Simulation summary

crystal	space group	functional	result
BaNiSn3	I4mm	r2SCAN meta-GGA	phonon-limited resistivity at 300 K along the best direction in r2SCAN 18.50 μΩ cm; ratio of the highest to the lowest resistivity by direction in r2SCAN 1.44; phonon-limited resistivity at 77 K by Ziman's formula in r2SCAN 4.00 μΩ cm; rise of the phonon-limited resistivity with temperature at 300 K in r2SCAN 0.348 % per K; Drude lifetime of the electrons at 300 K in r2SCAN 13.5 fs; plasma energy in r2SCAN 4.19 eV
YGa	Cmcm	phonons alone in PBEsol, at 300 K	mean free path of electrons at 300 K 3.4 nm
Ba4O3Te	Pmmm	r2SCAN meta-GGA	calculated least direct gap 1.76 eV
K3(NO2)2I	C2/m	r2SCAN meta-GGA	volume 23.6 Å³ per atom
Mg4PdPt3	P4/mmm	DFT (PBEsol)	resistivity at 300 K 3.3 μΩ cm
CsBiNb2O7	Pmc21	HSE06 hybrid DFT	calculated least direct gap 4.11 eV; calculated band gap with spin-orbit coupling 4.00 eV; density 6.15 g/cm³; energy above competing phases 0 meV/atom
SiI2	Pnma	optB86b-vdW	energy of formation -0.26 eV per atom
DyMg4CuAg4	P4mm	r2SCAN meta-GGA	energy of formation -0.20 eV per atom